Calculated properties

| Crystal | Symmetry | Case | Functional | Remark | Result | experiment |
|---|---|---|---|---|---|---|
| orthorhombic YScO3 | Imma | Ba_Y, 12.5% Ba | LAK | - | total magnetization of the cell 1 μ_B; highest spin magnetic moment among all atomic sites 0.586 μ_B | - |
| tetragonal La2PdN2 | I4/mmm | - | PET-OMat-S (machine-learned potential) | - | single-crystal elastic constant C44 31.30 GPa; ν (Hill average) 0.283; longitudinal sound speed in the polycrystalline material 4.699 km/s; polycrystalline transverse sound velocity 2.584 km/s; Debye temperature derived from elastic moduli 327.1 K | - |
| rhombohedral Ba2Pt (11-20) surface | R-3m | 9.0 Å film | r²SCAN | - | electronic density of states near the Fermi level (within about 0.2 eV) 0.587 states/eV per atom | - |
| SrPtAl6 | P4/mmm | neutral Pt vacancy, 32-atom cell, from the pure elements | rVV10 | doubtful: it includes the strain energy of another functional's geometry | formation energy E_f 3.75 eV | - |
| LaRhPdSi2 | I-4m2 | (100) surface, 4.1 Å film | r²SCAN | - | surface energy σ 1.46 J/m^2 | - |
| trigonal ScPd2AgGa2 (11-20) surface | P-3m1 | 8.8 Å film | HSE06 | doubtful: it includes the strain energy of another functional's geometry | surface energy σ 1.29 J/m^2 | - |
| double perovskite Ca2ScOsO6 | - | - | HSE06 | not the ground state | volume 11.9 Å^3/atom | - |
| tetragonal SrTiIr | P4/nmm | Mo_Ti, 1 in 8 | optB86b-vdW | doubtful: it includes the strain energy of another functional's geometry | ΔE_sub 1.36 eV | - |
| rhombohedral HgZn4SSe4 | R3m | - | r²SCAN | - | a 4.023 angstrom; length of lattice vector c 49.88 angstrom | - |
| hexagonal VCo7 | P-6m2 | neutral Va_Co (site 1 of 3), 24-atom cell | PBEsol+DMFT | - | largest local d moment surviving at long times in the paramagnet 0.558 μ_B; largest instantaneous d-shell magnetic moment 1.894 μ_B | - |
| Zr3SSe5 | Cm | - | GLLB-SC | - | calculated band-gap energy 1.24 eV | - |
| cubic TiPtCuAl | F-43m | neutral Al_Pt, 32-atom cell, from the pure elements | vdW-DF3-opt1 | doubtful: it includes the strain energy of another functional's geometry | formation energy E_f 2.27 eV | - |
| antifluorite Be2C | - | - | PET-MAD-S 1.6 (machine-learned potential) | - | arithmetic mean of the Voigt and Reuss shear moduli 222.7 GPa; polycrystalline Young's modulus (Hill) 470.9 GPa; single-crystal elastic constant C11 539.1 GPa; single-crystal elastic constant C12 -3.64 GPa; single-crystal elastic constant C44 195.2 GPa; ν (Hill average) 0.057 | Young's modulus = 313.81 GPa (293 K), Poisson's ratio = 0.1 |
| triclinic LiCl2 | P-1 | Mg_Li, 1 in 8 | HSE06 | - | calculated gap between the highest occupied and lowest unoccupied levels 2.389 eV; total magnetization of the cell 1 μ_B; highest spin magnetic moment among all atomic sites 0.475 μ_B | - |
| RbCo2Se2 | I4/mmm | (101) surface, 7.4 Å film | PET-OMat-S (machine-learned potential) | - | surface energy σ 0.37 J/m^2 | - |
| trigonal HfTaGaC | P-3m1 | - | r²SCAN | - | electronic density of states near the Fermi level (within about 0.4 eV) 0.302 states/eV per atom | - |
| tetragonal Nb2Ru3In (110) surface | P4/mmm | 6.7 Å film | r²SCAN | - | average nearest-neighbor distance 2.626 angstrom; vertical distance between the film's topmost and bottommost nuclei 5.344 angstrom; shortest nearest-neighbor distance 2.540 angstrom | - |
| tetragonal NbAsO5 | P4/n | - | HSE06 | - | calculated width of the largest electronic gap close to E_F 5.174 eV; calculated gap between the highest occupied and lowest unoccupied levels 5.174 eV | - |
| monoclinic In8SeS7 | Pm | P_S (site 1 of 7), 1 in 14 | AM05 | doubtful: it includes the strain energy of another functional's geometry | ΔE_sub 1.92 eV | - |
| rhombohedral Ca4N2ClI | R-3m | C_N, 1 in 8 | HSE06 | - | calculated width of the largest electronic gap close to E_F 1.698 eV; calculated gap between the highest occupied and lowest unoccupied levels 0.000 eV; total magnetization of the cell 1 μ_B | - |
| hexagonal Hf3C2Sb | P63/mmc | neutral Vac_Hf (3-fold site), 48-atom cell, from the pure elements | GGA-PBEsol | - | formation energy E_f 4.23 eV | - |
| trigonal WTi2SiC4 | P3m1 | Cr_W, 1 in 4 | GGA-PBEsol | - | ΔE_sub -0.48 eV | - |
| YHBrI | R3m | sheet, 1 layer | LDA | doubtful | VBM depth below vacuum 6.54 eV | - |
| TiV2C2 | - | (11-20) film, about 7 Å thick (on the ordered crystal's own axes) | HSE06 | - | calculated band-gap energy 0.00 eV | - |
| YAu8Al4 | C2/m | neutral C interstitial, 26-atom cell, from the pure elements | LDA | doubtful: it includes the strain energy of another functional's geometry | formation energy E_f 2.79 eV | - |
| hexagonal RbLiCrO4 | P63 | Hg_Li, 1 in 6 | HSE06 | - | calculated width of the largest electronic gap close to E_F 2.523 eV; calculated gap between the highest occupied and lowest unoccupied levels 1.173 eV; total magnetization of the cell 1 μ_B; highest spin magnetic moment among all atomic sites 0.333 μ_B | - |
| cubic Ca6SiGeO2 | Fm-3m | - | BEEF-vdW | doubtful: the cell and its end members may not have kept one structure | formation energy referenced to the Pm-3m phases of Ca3GeO and Ca3SiO 0.275 meV atom⁻¹ | - |
| trigonal Hg3Zn5S6Se2 | P3m1 | neutral Vac_Hg (site 1 of 3), 48-atom cell | r2SCAN+rVV10 | - | total magnetization of the cell 0.001 μ_B; highest spin magnetic moment among all atomic sites 0.000 μ_B | - |
| tetragonal Li2AuSn2 (001) surface | I41/amd | 9.8 Å film | GGA-PBEsol | - | surface energy σ 0.99 J/m^2 | - |
| In3N2P | P1 | Ge substituting for N (site 3 of 4), 1 in 8 | optB86b-vdW | doubtful | total magnetization of the cell 0.216 μ_B; highest spin magnetic moment among all atomic sites 0.063 μ_B | - |
| monoclinic MgCu2SiSe3Te (010) surface | Cm | 16.3 Å film | r²SCAN | - | surface energy σ 0.54 J/m^2 | - |
| TiMoTe4 | P-3m1 | - | rev-vdW-DF2 | - | electronic density of states near the Fermi level (within about 0.4 eV) 0.425 states/eV per atom | - |